Crystal & Space group & Functional & Remark & Excess enthalpy over a mechanical mixture of R$\bar{3}$m CaHfSb$_2$ and R$\bar{3}$m SrHfSb$_2$ [meV atom⁻¹] \\
\hline
Sr3CaHf4Sb8 & R-3m & SCAN+rVV10 & doubtful: it includes the strain energy of another functional's geometry & 4.017 \\